First-principles data

1. polar-face SiO₂/4H-SiC structure with one Si atom near the interface replaced by C, 1.4 Å into the 4H-SiC from interface 2, the C face, (000-1), of 4H-SiC against SiO2, at a site bonded to 4 C: hybrid DFT (HSE06) (remark: one site in one model; shallow levels aren't counted; includes a wider rearrangement of the stack) stable charge with the Fermi level at the VBM of 4H-SiC 2 e, stable charge with the Fermi level at the CBM of 4H-SiC 0.00 e